Computed values

| compound | symmetry | case | method | result |
|---|---|---|---|---|
| tetragonal Ca₅Bi₃O | I4/mcm | (100) facet, terminated by Ca₂Bi over CaBiO | r2SCAN+rVV10 | workfunction 2.69 eV |
| monoclinic KCrV₂O₇ | P2/c | (100) facet, terminated by half a plane of K over O | r2SCAN+U | half the trace of the surface stress tensor (tensile positive) 0.0 N/m |